With the study of adsorption in BEEF-vdW (on RPBE's structures), we obtain for the (10-10) surface of η-MgZn2 (P63/mmc) (slab: large) a spread of the adsorption energy of Cl over BEEF-vdW's ensemble of 0.24 eV, a spread of the adsorption energy of OH over BEEF-vdW's ensemble of 0.34 eV and a spread of the adsorption energy of Cl less that of OH over BEEF-vdW's ensemble of 0.14 eV.
With the study of doping limits (r2SCAN, against HSE06's band edges), we obtain for CdZnSn2O6 (#73) a n-type doping limit below the conduction-band bottom of -1.12 eV and a p-type doping limit above the valence-band top of 1.63 eV.
Calculations on Rb5Li4CuMg2Zn3TeS9 (#44) with r2SCAN+rVV10 yield a magnetic moment of 0.00 μB/atom.
With r2SCAN+rVV10, we obtain for CaHgC4 (Fmmm) a formation energy of -0.19 eV/atom.
Calculations on SrO (#164) with r2SCAN yield a shear modulus of 54 GPa and a Young's modulus of 135 GPa. As measured, SrO (cubic, Fm-3m) has a Young's modulus of 143 GPa (polycrystal, 293 K). As measured, SrO (rock salt, Fm-3m) has a shear modulus of 58.69 GPa (single crystal, 298 K, Hill average from single-crystal constants, ultrasonic pulse).
With r2SCAN, we obtain for the (10-12) surface of ErPt2Ga (P63/mmc) a work function of 4.00 eV.
With DD-r2SCANH with spin-orbit coupling, we obtain for AgZn2AlTe4 (#121) an excess of the least direct gap over the band gap by DD-r2SCANH of 0.00 eV.
With r2SCAN, we obtain for FrRu2P2 (I4/mmm) a magnetic moment of 0.00 μB/atom.
Calculations on a vacant oxygen site (VO) in Y2HfO5 (#62) with the study of a defect (r2SCAN, against HSE06's band edges) yield a mid-gap formation energy of an O vacancy at the oxygen-poor limit of -2.35 eV.
Calculations on Li2ScMg15Ge9 (#22) with r2SCAN yield a bulk modulus of 54 GPa.
Calculations on Na3FeCrV3O12 (Ia-3) with r2SCAN yield a bulk modulus of 95 GPa.
With r2SCAN+rVV10, we obtain for SrCaSiO4(101) surface (#14) a surface energy of 1.11 J/m2.
Calculations on Ni4GaSi7 (P-43m) with r2SCAN yield a formation energy of -0.37 eV/atom.
Calculations on RbCu2PaS4 (#40) with r2SCAN yield a magnetic moment of 0.00 μB/atom.
Calculations on Ni(BF4)F (#85) with r2SCAN+U+rVV10 yield a magnetic moment of 0.00 μB/atom.
With r2SCAN+rVV10, we obtain for CsAlWSi2N5 (P1) a bulk modulus of 37 GPa.
With r2SCAN+U, we obtain for K2NiWO2(PO4)2 (#92) a density of 4.00 g/cm³ and an energy above competing phases of -24 meV/atom.
With r2SCAN, we obtain for Pr2NiO4 (#139) (remark: 4f levels left out) a calculated band gap of 0.86 eV.
Calculations on CdBeTe2 (#33) with HSE06 yield a calculated least direct gap of 2.74 eV.
Calculations on Cd(OH)Cl (#166) with r2SCAN+rVV10 yield a magnetic moment of 0.00 μB/atom.
Calculations on Ba2GeO4 (#12) with r2SCAN yield a shear modulus of 26 GPa and a Young's modulus of 71 GPa.
With an optimally tuned hybrid (PBE-based, with a spin-orbit correction), we obtain for W3TeS5 (C2/m) a calculated excess of the least direct gap over the band gap, by the optimally tuned hybrid of 0.34 eV.
With HSE06, we obtain for TiGeSiO6 (#150) a volume of 9.0 Å³/atom.
With HSE06, we obtain for PbGaF7 (#74) a calculated band gap of 5.13 eV.
With r2SCAN, we obtain for Pd27Te5(110) surface (#216) (remark: on the Pd13Te3 side of (110), next to Pd) a barrier to splitting gaseous CH4 in r2SCAN of 0.52 eV, a barrier to splitting adsorbed CH4 in r2SCAN of 0.68 eV, a transition-state energy for splitting CH4 in r2SCAN of 0.52 eV and an energy of CH4's fragments side by side in r2SCAN of 0.05 eV.
With r2SCAN, we obtain for NaCaPt6Au2B2(10-11) surface (#191) a work function of 4.59 eV.
Calculations on Tb2TeS2 (Immm) with r2SCAN yield a formation energy of -2.17 eV/atom.
With r2SCAN, we obtain for the (110) surface of MnNi3Pt4 (I4/mmm) a surface energy of 2.20 J/m2.
With r2SCAN+rVV10, we obtain for Sr3Ca4Cd4Sb4Te5 (#166) a formation energy of -1.28 eV/atom.
Calculations on the (010) surface of SnIr2Te2S (Pm) with r2SCAN yield an adsorption energy of whole CH4 in r2SCAN of -0.17 eV.
Calculations on LaPd3Si(111) surface (#99) with r2SCAN yield a surface energy of 1.17 J/m2.
Calculations on BaSnF6 (#148) with r2SCAN yield a volume of 14.6 Å³/atom.